DFT (LDA) run on 2H-MoSSe (space group P63mc), Br substituting for S, 1 in 8 (remark: doubtful) finished: total spin magnetic moment of the cell = 0.000 μB, maximum local spin moment = 0.000 μB
DFT-PBEsol run on KBr (space group Pm3̄m), point defect Se_{Br}, 1 in 16 finished: total spin magnetic moment of the cell = 1 μB, maximum local spin moment = 0.642 μB
PBE+D3(BJ) run on demicheleite-(Cl) (BiSCl) (space group Pnma), P substituting for S, 1 in 8 (remark: doubtful) finished: total spin magnetic moment of the cell = 0.081 μB, maximum local spin moment = 0.018 μB
PBE+D3(BJ) run on WMoS₄ (space group P3̄m1), point defect Sb_{Mo}, 1 in 8 (remark: doubtful) finished: total spin magnetic moment of the cell = 0.954 μB